| formula | system | theory | CQ(⁶⁹Ga) [MHz] | integrated spin magnetization in the atom's Voronoi volume [electrons] |
|---|---|---|---|---|
| GaN | (Mn_Ga + Sc_Ga) complex, charge -1, spin 5/2, about Cs symmetry, nucleus: Ga with 4 N at 1.90 to 1.96 Å, 3.19 Å from the atom with the most spin, mean of 2 alike | PBEsol on HSE06 geometries | -11.9 | 0.015 |